* ZB AsGa, N–Ga defect pair (N$_{As}$–Ga$_{As}$), charge +1, spin 1/2, about C1 symmetry: r2SCAN on HSE06 geometries net spin magnetization summed over all As sites 0.40 electrons, net spin magnetization summed over all Ga sites 0.59 electrons, net spin magnetization summed over all N sites 0.00 electrons